According to r²SCAN on HSE06 geometries, interstitial nickel in wurtzite GaN in P6_3mc (charge +1, spin 1/2, about Cs symmetry, nucleus: Ga with 4 N at 1.90 to 2.10 Å and 1 Ni at 2.31 Å, 2.31 Å from the atom with the most spin, mean of 2 alike) (remark: the sign means little, as η is near 1) has a quadrupole coupling eQVzz/h of ⁶⁹Ga of 33.6 MHz.